Simulation summary

Pt in place of one Ti atom 0.2 Å below the Si/Ti-terminated Ti5Si3(0001) surface by rev-vdW-DF2 -> h_Pt above the clean-surface top atomic plane -0.39 Å, Δr(Pt) relative to the lattice site 0.24 Å, Pt–Si NN distance 2.49 Å, Pt–Ti NN distance 2.87 Å, Bader charge of the platinum atom -1.41 e, maximum displacement of the host atoms 0.17 Å